DFT results

Q: What does LDA give for a V₃Cu(010) slab (Cmmm, no. 65) (thickness t = 9.7 Å) (remark: doubtful: it includes the strain energy of another functional's geometry)?
A: The specific surface energy is 2.66 J/m^2.

Q: What does PBEsol give for the (010) surface of Zr2CoGa (P21/m) (5.6 Å film)?
A: The average DOS within approximately ±0.2 eV of the Fermi level is 1.172 states/eV per atom.

Task: estimate the PBEsol result for a CeCoGe₃(100) slab (I4mm, no. 107) (thickness t = 4.3 Å).
Answer: average DOS within approximately ±0.2 eV of the Fermi level 1.264 states/eV per atom

Task: estimate the r²SCAN result for a BeAg₂SnS₄(100) slab (I4̄, no. 82) (thickness t = 11.3 Å).
Answer: E_vac − E_VBM 5.68 eV

Task: estimate the LDA result for Hg₃ZnSe₄ (I4̄2m, no. 121).
Answer: volume per atom 26.4 Å3/atom

Q: What does PBEsol give for TiRhAs (P-62m)?
A: The elastic modulus C33 is 273.2 GPa, the elastic modulus C44 is 86.78 GPa, the Poisson's ratio (Voigt–Reuss–Hill average) is 0.322, the longitudinal sound velocity v_l (polycrystalline) is 5.994 km s⁻¹, the polycrystalline transverse sound velocity is 3.073 km s⁻¹ and the Debye temperature from elastic constants is 418.2 K.

Q: What does HSE06 give for a CaBi(101̄0) slab (P6₃/mmc, no. 194) (thickness t = 4.2 Å)?
A: The E_vac − E_VBM is 2.88 eV.

Task: estimate the PET-OMat-S (machine-learned potential) result for the (100) surface of CoPd2 (C2/m) (9.7 Å film).
Answer: specific surface energy 1.83 J/m^2

Task: estimate the mBEEF result for a Sc₂SbSe(112̄0) slab (P6̄m2, no. 187) (thickness t = 3.9 Å).
Answer: average DOS within approximately ±0.2 eV of the Fermi level 0.577 states/eV per atom

Q: What does WC give for MgIn₂SiO₆ (I4/m, no. 87)?
A: The m_e* is 0.21 m_0.

Q: What does vdW-DF2 give for CrPd₄ (I4/m, no. 87) (remark: not the ground state)?
A: The magnetic moment per atom is 0.70 μB/atom.

Task: estimate the HISS result for the (100) surface of SrAu2SiSe4 (I222) (13.1 Å film).
Answer: E_vac − E_VBM 6.32 eV

Task: estimate the PBEsol result for Ta₃Cu₂ (I4/mmm, no. 139).
Answer: bulk modulus K 198 GPa

Q: What does LDA give for cubic Laves phase LaAl2 (Fd-3m)?
A: The average DOS within approximately ±0.4 eV of the Fermi level is 0.594 states/eV per atom.

Q: What does PBEsol+D3(BJ) give for an Al₄P₂AsSb(112̄0) slab (P3m1, no. 156) (thickness t = 6.0 Å)?
A: The conduction band minimum below the vacuum level is 4.52 eV.

Q: What does r2SCANh give for CdZn5S2Se4 (P3m1)?
A: The calculated largest eigenvalue gap in the neighborhood of the Fermi level is 2.378 eV and the calculated E_gap (HOMO-LUMO) is 2.378 eV.